1. Al3Ga3InN7 (space group R3m, No. 160), neutral V_Al defect (site 1 of 3), 42-atom cell, from the pure elements: DFT-PBEsol defect formation energy 8.96 eV
2. Ru6NbTa2Ti3 (space group I4mm, No. 107), neutral Ta_Ti defect (site 2 of 3), 24-atom cell, from the pure elements: DFT-PBEsol defect formation energy 1.11 eV
3. AlInAg2Pd2Zr2 (space group P-4m2, No. 115), neutral In_Pd defect, 32-atom cell, from the pure elements: DFT (r2SCAN) defect formation energy 1.58 eV
4. Sn3Au (space group C2, No. 5), neutral Au_i defect, 32-atom cell, Sn-rich: vdW-DF-cx (remark: doubtful: it includes the strain energy of another functional's geometry) defect formation energy 1.03 eV
5. spinel In2CdSe4, neutral In_Cd defect, 28-atom cell, from the pure elements: PET-OMat-S (machine-learned potential) defect formation energy 0.27 eV
6. TaCu2Al (space group P4mm), neutral Al vacancy, 32-atom cell, from the pure elements: DFT (LDA) (remark: doubtful: it includes the strain energy of another functional's geometry) defect formation energy 3.39 eV
7. Ba2SrBr6 (space group P31m), neutral Ba interstitial, 27-atom cell, from the pure elements: WC (remark: doubtful: it includes the strain energy of another functional's geometry) defect formation energy 1.75 eV
8. Hf6TiN7 (space group R-3), neutral H interstitial, 28-atom cell, from the pure elements: DFT (r2SCAN) defect formation energy 1.54 eV
9. NiMnSrGe2 (space group I-4m2, No. 119), neutral V_Mn defect, 25-atom cell, from the pure elements: DFT-PBEsol defect formation energy 0.23 eV
10. Al6Cu6Ti (space group C2/m, No. 12), neutral Al_Cu defect (site 2 of 2), 26-atom cell, from the pure elements: hybrid DFT (HSE06) (remark: doubtful: it includes the strain energy of another functional's geometry) defect formation energy 0.49 eV
11. GaIn5Te4Se2 (space group P3m1, No. 156), neutral V_Se defect (next to 6 In), 36-atom cell, from the pure elements: r²SCAN+SOC (remark: doubtful: it includes the strain energy of another functional's geometry) defect formation energy 1.40 eV
12. Y8S7 (space group I4/mmm, No. 139), neutral V_Y defect (site 1 of 3), 30-atom cell, S-rich: DFT-PBEsol (remark: doubtful) defect formation energy -2.10 eV
13. MgYSn2 (space group I4/mmm), neutral Sn interstitial, 36-atom cell, from the pure elements: DFT (r2SCAN) (remark: doubtful) defect formation energy 1.69 eV
14. Ti4La3O12 (space group Amm2, No. 38), neutral V_O defect (site 4 of 5), 38-atom cell, from the pure elements: hybrid DFT (HSE06) (remark: doubtful: it includes the strain energy of another functional's geometry) defect formation energy 6.30 eV
15. TaTiBa2O6 (space group Fm-3m, No. 225), neutral V_Ti defect, 40-atom cell, from the pure elements: r²SCAN+SOC defect formation energy 5.15 eV
16. Ni3IrSc2 (space group R-3m, No. 166), neutral V_Ir defect, 24-atom cell, from the pure elements: AM05 (remark: doubtful: it includes the strain energy of another functional's geometry) defect formation energy 3.24 eV
17. VW3S4Se4 (space group P3m1, No. 156), neutral Vac_W defect (next to 6 Se), 36-atom cell, from the pure elements: MACE-MPA-0 (machine-learned potential) (remark: doubtful: it includes the strain energy of another functional's geometry) defect formation energy 2.88 eV
18. Zr8Ga4CN3 (space group P-3m1), neutral Ga-on-Zr antisite (site 3 of 4), 48-atom cell, from the pure elements: hybrid DFT (HSE06) (remark: doubtful: it includes the strain energy of another functional's geometry) defect formation energy 3.20 eV
19. Bi4Pb7Se13 (space group P-1, No. 2), neutral Cu_i defect, 48-atom cell, from the pure elements: DFT-PBEsol defect formation energy 0.86 eV
20. Mo4SSe6Te (space group Pm, No. 6), neutral V_Mo defect (site 4 of 4), 24-atom cell, from the pure elements: r²SCAN+SOC (remark: doubtful: it includes the strain energy of another functional's geometry) defect formation energy 5.12 eV
21. Ti3WHfC5 (space group R3m, No. 160), neutral Ti_W defect, 40-atom cell, from the pure elements: DFT-PBEsol defect formation energy -2.06 eV
22. Sr2ScO3F (space group P4/nmm), neutral F vacancy, 28-atom cell, from the pure elements: SevenNet-l3i5 (machine-learned potential) defect formation energy 6.12 eV
23. Y3Ir2Ga9 (space group C2/m), neutral O interstitial, 28-atom cell, from the pure elements: MACE-MPA-0 (machine-learned potential) defect formation energy -2.68 eV
24. PdPtF5 (space group C2/c, No. 15), neutral Pt_Pd defect, 28-atom cell, from the pure elements: PET-OMat-S (machine-learned potential) defect formation energy 0.73 eV